Simulation summary

formula  space group  theory  result
Zn3Au2CuSc3  P-62m  r2SCAN  CIE L* 81; CIELAB red-green coordinate a* -1; color parameter b* 7; C* (CIELAB color) 7
SnSc5Si2  I4/mcm  r2SCAN  on-site magnetic moment m_Sn -0.04 μB
PaI2Br2  Cmmm  r2SCAN+rVV10  E_f -1.4 eV/atom
Ca2Pt4InGa3  P-4m2  r2SCAN  calculated band gap 0.0 eV
Ba4Mg3In  P4/mmm  r2SCAN  nearest-neighbour bond length d(Ba–In) 3.68 Å; nearest-neighbour bond length d(Ba–Mg) 3.77 Å
AlGaZnTe2Se2  C2  r2SCAN+rVV10 shifted to the HSE06 gap  refractive index n for 589 nm light polarised normal to (001) 2.90; refractive index nb at 589 nm 2.90; index of refraction along a at a wavelength of 589 nm 3.08
Sc2TiO5  Pnma  r2SCAN + spin-orbit coupling  bandgap (r2SCAN, SOC included) 3.65 eV
WNb2Si6  C222  r2SCAN  ε2 at 3 eV excluding the intraband (Drude) term 22; ε2 at 5 eV excluding the intraband (Drude) term 21